Simulation summary

Crystal  Space group  System  Functional  Remark  Result
ordered Hf0.5Ti0.5Zr2Si2  P4/m  +2% biaxial strain in the (001) plane  DFT-LDA  -  density of states within about 0.2 eV of the Fermi energy 0.898 states/eV per atom
Ag9Cu  P4/m  -1.5% biaxial strain in the (100) plane  DFT (PBEsol)  -  density of states within about 0.2 eV of the Fermi energy 0.261 states/eV per atom; E(ε) − E(0) 2.965 meV per atom; average in-plane normal stress (+ tensile, − compressive) -2.092 GPa
KTiCl3  P63/mmc  -  DFT (PBEsol)  -  density of states within about 0.2 eV of the Fermi energy 0.395 states/eV per atom; DOS spin polarization near E_F 82.51 %; maximum spin magnetic moment on a single atom 0.757 Bohr magnetons
TaCo5Al4  P4/mmm  at 12 GPa  DFT (PBEsol)  -  density of states within about 0.2 eV of the Fermi energy 0.369 states/eV per atom
Hf5Co  Cmmm  -  DFT (r2SCAN)  -  density of states within about 0.2 eV of the Fermi energy 0.981 states/eV per atom
SnGeTe3  P-31m  -  rVV10  -  density of states within about 0.2 eV of the Fermi energy 0.431 states/eV per atom
Nb3V  Cmcm  -  vdW-DF2  -  density of states within about 0.2 eV of the Fermi energy 1.474 states/eV per atom
Fe5Al3  Cmmm  -0.75% uniaxial strain along [001]  HISS  doubtful: the cells may be in different spin or electronic states, so their differences needn't come from the stated change  density of states within about 0.2 eV of the Fermi energy 0.244 states/eV per atom; DOS spin polarization near E_F -5.15 %; maximum spin magnetic moment on a single atom 3.034 Bohr magnetons
Fe3Co4Si  I4/mmm  -  DFT (r2SCAN)  -  density of states within about 0.2 eV of the Fermi energy 0.285 states/eV per atom; DOS spin polarization near E_F 4.75 %; isotropic shear modulus μ (Hill approximation) 122.2 GPa; modulus of elasticity (Hill average) 306.8 GPa; single-crystal elastic constant C11 393.7 GPa; single-crystal elastic constant C12 81.53 GPa
Pb2RuTaO6  P4/mmm  at 5 GPa  DFT (r2SCAN)  -  density of states within about 0.2 eV of the Fermi energy 0.210 states/eV per atom; DOS spin polarization near E_F -92.84 %; maximum spin magnetic moment on a single atom 0.771 Bohr magnetons
Ta2Se3  P21/m  +0.5% uniaxial strain along [100]  TPSS  -  density of states within about 0.2 eV of the Fermi energy 0.425 states/eV per atom
Cu5Zn4In  P4/mmm  +1.6% uniaxial strain along [110]  r2SCAN-L  -  density of states within about 0.2 eV of the Fermi energy 0.233 states/eV per atom
ordered CaIn3Si0.5Ge0.5  Amm2  -  hybrid DFT (HSE06)  -  density of states within about 0.2 eV of the Fermi energy 0.271 states/eV per atom
Zr2Ag2Tl3Sn  Fmmm  -  HISS  -  density of states within about 0.2 eV of the Fermi energy 0.347 states/eV per atom
LiGa3  Cmmm  on the lattice of ZnGa3  DFT (r2SCAN)  -  density of states within about 0.2 eV of the Fermi energy 0.317 states/eV per atom; average electron speed at the Fermi level 12.29 10⁵ m/s
La5Ag4Cd  P4/mmm  +2% biaxial strain in the (001) plane, other dimensions held  DFT (r2SCAN)  -  density of states within about 0.2 eV of the Fermi energy 0.909 states/eV per atom; average in-plane normal stress (+ tensile, − compressive) 2.117 GPa
ReSSe  Cm  -  DFT-LDA  -  density of states within about 0.2 eV of the Fermi energy 0.398 states/eV per atom
Fe3B2  P4/mbm  at 3 GPa  DFT-LDA  -  density of states within about 0.2 eV of the Fermi energy 0.867 states/eV per atom; DOS spin polarization near E_F -27.15 %; maximum spin magnetic moment on a single atom 1.702 Bohr magnetons
CuBi  Pmma  -2% biaxial strain in the (001) plane  DFT-LDA  doubtful  density of states within about 0.2 eV of the Fermi energy 0.317 states/eV per atom
TaAu2Cu  P4/mmm  -  DFT (PBEsol)  -  density of states within about 0.2 eV of the Fermi energy 0.503 states/eV per atom; average electron speed at the Fermi level 6.450 10⁵ m/s
ordered Sn0.5Si0.125Ge0.375  R3m  -1.5% uniaxial strain along [0001]  optB88-vdW  -  density of states within about 0.2 eV of the Fermi energy 0.094 states/eV per atom
Co4Fe  R-3m  -  DFT (PBEsol)  -  density of states within about 0.2 eV of the Fermi energy 1.090 states/eV per atom; DOS spin polarization near E_F -58.32 %; maximum spin magnetic moment on a single atom 2.355 Bohr magnetons
FeB-type manganese monoboride  Pnma  -  SCAN  -  density of states within about 0.2 eV of the Fermi energy 0.211 states/eV per atom; DOS spin polarization near E_F -29.41 %; maximum spin magnetic moment on a single atom 2.280 Bohr magnetons
OsB2  Pmmn  on the lattice of FeB2  rSCAN  -  density of states within about 0.2 eV of the Fermi energy 0.238 states/eV per atom